DFT results

According to r2SCAN-D4//ωB97X-D3(BJ), gas-phase H2O⁺ formation via e⁻ + SnF4(OH2) → SnF4 + H2O⁺ + 2e⁻ (remark: not checked against measurements) has a minimum energy thermochemically required for the reaction at 0 K of 13.12 eV.
According to r2SCAN+rVV10//rev-vdW-DF2, crystalline AsCl3 (molecular P212121 phase with a 4-formula-unit primitive cell) (remark: the same calculation in rev-vdW-DF2 missed its lab check on differences between like compounds; melting and decomposition are ignored) has a decimal logarithm of the saturated vapour pressure in Pa at -75 °C of -0.9, a decimal logarithm of the saturated vapour pressure in Pa at -25 °C of 2.0, a decimal logarithm of the saturated vapour pressure in Pa at 25 °C of 4.0 and a temperature for a sublimation pressure of 1 Torr of 250 K.
According to rev-vdW-DF2 on r2SCAN+rVV10 geometries, single Sn atom on suspended graphene with a hexavacancy (one C6 ring missing) whose 6 rim atoms are each saturated with one H (remark: not checked against measurements) has an energy barrier for passing through the monolayer from the landing site of 1.71 eV.
At the B2GP-PLYP-D3(BJ)//ωB97X-D3(BJ) level, the gas-phase dissociative ionization e⁻ + BH2(NHMe) → BH2⁺ + NHMe + 2 e⁻ (remark: not checked against measurements) shows a minimum energy thermochemically required for the reaction at 0 K of 14.00 eV.
At the HSE06 on r2SCAN geometries level, an O atom (bonded to 2 In and 1 Ga; 3.56 Å from the defect) at an O vacancy (charge +2; the missing O was bonded to 2 In and 2 Zn; nearest metals Zn at 2.0 Å, In at 2.4 Å, In at 2.4 Å, Zn at 3.0 Å and Ga at 3.4 Å) in amorphous phase of In-Ga-Zn-O with 1:1:2 cation stoichiometry (remark: such values missed their lab check; a learned potential made the glass; includes a lasting rearrangement of the glass) shows a ¹⁷O quadrupolar coupling constant C_Q of -3.84 MHz.
At the ωB97M-V//r2SCAN+rVV10 level, B2H6 adsorbed on hydroxylated bixbyite Y2O3(111), with 3.1 bridging OH per nm² (coverage 0.52 per nm², reacted: split into BH4 (on Y) and BH2 (on O), 2 B-H bonds opened) (remark: not checked against measurements; other products may be lower) shows a reactive chemisorption energy, gas-phase reference (negative = exothermic) of -2.65 eV.
At the HSE06 hybrid DFT level, the Zn_i defect in silicon-I (M_tot = 0 μ_B at q = +2, M_tot = 1 μ_B at q = +1) (remark: such energies were too low in their lab check) shows a photon energy of vertical emission on electron capture at charge +2, if radiative of 0.81 eV, a vertical photoionisation energy for electron release from charge state +1 of 0.83 eV, a vertical PL energy, valence band hole captured by the defect at q = +1 of 0.31 eV and a vertical absorption energy for exciting a valence band electron to the defect at charge +2 of 0.33 eV.
According to r2SCAN meta-GGA, an In atom (bonded to 6 O; 3.82 Å from the defect) at an O vacancy holding two H (charge 0; as two H on metals; the missing O was bonded to 1 In, 1 Ga and 1 Zn; nearest metals Ga at 1.9 Å, Zn at 2.3 Å, In at 2.5 Å, Ga at 2.8 Å and Ga at 3.1 Å) in a-InGaZnO4 (remark: not checked against measurements; a learned potential made the glass; includes a lasting rearrangement of the glass; with the core hole its sign may differ) has an initial-state In 1s core-level binding energy shift relative to the In average in the defect-free film of -0.11 eV and an initial-state ΔBE(In 1s) vs. the same atom without the defect of -0.02 eV.
At the PBE0-D3(BJ)//ωB97X-D3(BJ) level, the gas-phase dissociative ionization e⁻ + CoCp(C2H4) → Co(C2H4) + Cp⁺ + 2 e⁻ (remark: not checked against measurements; a ground state's spin is unsure) shows a minimum energy thermochemically required for the reaction at 0 K of 12.19 eV.
At the HSE06 hybrid DFT level, the (H_i + O_C) complex in 4H-silicon carbide [P63mc] (4H polytype, charge 0, spin 1/2, on the quasi-cubic site of C, about C1 symmetry, nucleus: Si with 4 C at 1.86 to 1.89 Å, 2.93 Å from the atom with the most spin) (remark: this charge is never the stable one; the isotropic part lacks core polarization) shows a Fermi-contact hyperfine coupling a for silicon-29 of -21.8 MHz and a ²⁹Si anisotropic hyperfine parameter b (with A∥ = a + 2b) of -2.10 MHz.
At the r2SCAN+rVV10 level, H2O2 adsorbed on hydroxylated monoclinic ZrO2(-111), with 4.5 bridging OH per nm² (coverage 0.75 per nm², intact) (remark: not checked against measurements; at best metastable, as a reacted form is lower in r2SCAN+rVV10; a bond of the surface opens) shows an adsorption energy (negative if bound) of -1.42 eV.
At the r2SCAN meta-GGA level, the (H_i + C_O) complex in m-hafnium oxide (defect charge -1, O site with CN = 4, host d(O–Hf) = 2.14–2.25 Å) shows a net Bader charge of one hafnium atom located 2.7 Å from the centre of the defect of 2.57 e, a mean QTAIM charge q(O) of 2 atoms 3.0 Å from the centre of the defect of -1.29 e, an average Bader charge of 2 O atoms 3.1 Å from the defect center (lower-valued of 2 types at that distance) of -1.33 e, a Bader charge on a single O atom at 3.1 Å from the defect centre, the higher of 2 distinct values there of -1.29 e, a net Bader charge of one oxygen atom located 3.2 Å from the centre of the defect of -1.35 e and a net Bader charge of one oxygen atom located 4.2 Å from the centre of the defect of -1.30 e.
According to HSE06 on r2SCAN geometries, a Ga atom (neighbours O at 1.84, 1.90 and 1.91 Å; nearest metal Ga at 2.82 Å; 1.92 Å from the defect) with the most spin in its sphere at an O vacancy holding one H (charge 0; as H on metal; the missing O was bonded to 3 Ga; nearest metals Ga at 1.7 Å, Ga at 1.9 Å, Ga at 2.2 Å, Zn at 3.1 Å and Ga at 3.1 Å) in amorphous Ga-Zn oxide (Ga:Zn = 2:1) (remark: not checked against measurements; a learned potential made the glass; this method's Ga and In couplings were 30 to 70% too small in two measured radicals; the isotropic part lacks core polarization; this form is never the stable one in HSE06) has an isotropic component of the ⁶⁹Ga hyperfine coupling tensor of 2484 MHz, a smallest-magnitude ⁶⁹Ga A-tensor principal value of 2414 MHz, an intermediate-magnitude ⁶⁹Ga A-tensor principal component of 2414 MHz and a largest-magnitude principal value of the ⁶⁹Ga hyperfine tensor of 2623 MHz.
According to transition-state theory on r2SCAN+rVV10, the reaction Si-O + H2O → Si-OH + H-O of one molecule with one Si-O bond in organosilicate glass (SiCOH) with CH2 as a quarter of its bridges (modelled as Si32C16O48H32) (at one 1.64 Å bond picked as typical, with the attacked Si bonded to 2 O and 2 C, and the leaving O to 2 Si at an angle of 131° to the bond) (remark: not checked against measurements; the glass is a bond-switching model; the highest of 2 saddles; rough, as the saddle's unstable mode wasn't resolved; no tunnelling or back reaction) has a decadic logarithm of the kinetic prefactor in s⁻¹ with the zero-point vibrational term at 25 °C of 12.5, a decadic logarithm of the rate coefficient in s⁻¹ for a molecule in the site neighbouring the bond at 400 °C of -2.4, a log10 of the reaction rate per bond in s⁻¹ at 400 °C, in equilibrium with the gas at 1 bar of -5.7, a decadic logarithm of the kinetic prefactor in s⁻¹ with the zero-point vibrational term at 400 °C of 12.2, a decadic logarithm of the rate coefficient in s⁻¹ for a molecule in the site neighbouring the bond at 900 °C of 3.8 and a log10 of the reaction rate per bond in s⁻¹ at 900 °C, in equilibrium with the gas at 1 bar of -0.9.
According to DFT-LDA, AlN, layered hexagonal, buckling suppressed by constraint, In dopant on 33.3% of cation sites (0 GPa, Al32In16N48 quasirandom supercell, single configuration) (remark: not checked against measurements) has a relative energy (wurtzite phase = 0) of 324.9 meV per formula unit.
According to transition-state theory on r2SCAN+rVV10, the reaction OH* + EtOH → OEt* + H2O (EtOH = ethanol) on amorphous MoO3, OH coverage 4.1 nm⁻² (native MoOx model) (1.46 nm² supercell, gas pressure 10 Pa) (remark: this method missed its lab check on sticking probabilities; one patch of a glass that a learned potential made) has an activation energy of the reaction from the adsorbed state, from the local Arrhenius slope at 250 °C of 0.90 eV, a log10 of the first-order pre-exponential factor for reaction of the adsorbed species in s⁻¹ at 250 °C of 12.6, a log10 k_fwd (k_fwd in s⁻¹, adsorbed reactant) at 250 °C of 3.9 and a decadic logarithm of the reaction probability per incident molecule at 250 °C of -3.1.
According to scalar-relativistic r2SCAN, a free pair of neutral lithium and strontium atoms (lowest-energy electronic state found) has an E(HOMO) at a distance of 0.1 Å of -3.85 eV, an E(HOMO) at a distance of 0.125 Å of -3.75 eV, an E(HOMO) at a distance of 0.15 Å of -3.71 eV, an E(HOMO) at a distance of 0.2 Å of -3.76 eV, an E(HOMO) at a distance of 0.25 Å of -3.85 eV and an E(HOMO) at a distance of 0.3 Å of -3.80 eV.
At the B3LYP-D4/C-PCM level, the first transition state in the aqueous cleavage of the Sn-O bond of Sn(CH3)(OH)2-OSn(OH)2CH3 (a cluster model of a tin-oxo resist) by HF2⁻ (3 further explicit waters, etchant at 1 mol/L, a path on which the metal first binds the new group; at this point: Sn-F forms and H transfer) shows a Sn–O distance to the leaving group of 1.996 Å, a magnitude of the unstable-mode frequency of 65 1/cm, a Sn-F distance (forming bond) of 2.746 Å and a ∠(incoming group···central atom–leaving group) of 81 degrees.
At the rev-vdW-DF2 level, HCO* on Al/Co-terminated CoAl(110) (remark: this method missed its lab check) shows an E_f [CH4(g)/H2O(g)/H2(g) reference] of 0.85 eV.
At the HISS level, the V_O defect in hexagonal lanthanum oxide [P-3m1] (at the O site with 6 La neighbors (average distance 2.73 Å), spin moment 0 μB in the 0 charge state and 1 μB in the -1 charge state) (remark: one charge is never the lowest (negative U); the host also self-traps holes; such values missed their lab check) shows an emission bandwidth at 0 K for hole capture by a center of charge -1 of 0.48 eV.
At the optB88-vdW//rev-vdW-DF2 level, the reaction SiBr3I* → SiBr3* + I* on Si-terminated tetragonal MoSi2(112) (remark: not checked against measurements; an adsorbate has partly split) shows an energy change of the surface reaction, each species adsorbed on its own of -1.23 eV.
According to rev-vdW-DF2, H atom adsorbed on Ru(0001) at a F precoverage of 11.8 nm⁻² (A = 1.02 nm²) has an adsorbate net charge from Bader charge analysis of -0.19 e, a change in surface work function after adsorption of 0.07 eV and a highest harmonic vibrational frequency of the adsorbate of 1102 1/cm.
According to RPBE on r2SCAN geometries, one impact of a neutral 14.3 eV Xe atom on bare Pt(111) surface (incident angle 45° (0° = normal), undeflected path 1.63 Å from one Pt and 1.95 Å from a second, both in the topmost layer, sample at 0 K, frame with the highest force on the projectile) (remark: not checked against measurements; one trajectory, not a mean) has a PE vs. resting slab + distant projectile of 5.97 eV.
At the RPBE level, a single Mo adatom on Pd(111) (remark: the same calculation in r2SCAN+rVV10 missed its lab check on barriers; functionals disagree on its spin; the slab's magnetism may be an artefact) shows an Ea for hopping along the fast-diffusion direction of 0.072 eV.